Calculated properties

According to r²SCAN, ZrSc₆Te₉ (P3̄1m, no. 162) has a formation energy of -1.32 eV/atom.